First-principles data

- a-HfO2 with a surface OH coverage of 6.7 per nm², reaction [I]* + HfCp(NMe2)3 → NMe2* + [I]Hf(C5H5)(NMe2)2 (HfCp(NMe2)3 = (cyclopentadienyl)tris(dimethylamido)hafnium) at a full inhibitor layer of iodoethane (bound by EtI → C2H5* + I*; 1.7 per nm²), less one molecule per cell,, 1.19 nm² cell: r2SCAN+rVV10 (remark: one patch of a glass that a learned potential made) Bader charge of the reacting I atom at the transition state -0.67 e, Bader charge of the reacting N atom at the transition state -1.25 e
- W(110) at a terrace loading of 3.5 I/nm², etch step *WI3 + *I → WI4(g) (the W is an adatom, and takes I from the terrace), 1.13 nm² cell: r2SCAN+rVV10 (remark: other bonds change too) Bader charge of the reacting I atom at the transition state -0.38 e